Computed values

a-InGaZnO$_{4}$ at a low density of 5.53 g/cm³, O atom (neighbours Ga at 1.93 Å (which has 4 O), Ga at 1.96 Å (4 O), Ga at 1.97 Å (4 O), Ga at 2.13 Å (5 O); 2.21 Å from the defect) at an O vacancy (charge +2; the missing O was bonded to 2 Ga and 1 Zn; nearest metals Ga at 1.8 Å, Zn at 2.0 Å, Ga at 2.1 Å, Ga at 3.3 Å and Ga at 3.7 Å), 1 eV broadening, energy scale calibrated to ZnO's measured peak by r2SCAN with half a core hole (remark: such values missed their lab check; a learned potential made the glass) -> O K-edge onset energy (σ = 0.25 Mb) 533.23 eV, center of gravity of the O K-edge absorption from 528 to 548 eV 539.07 eV, O K-edge absorption peak energy (single peak) 535.8 eV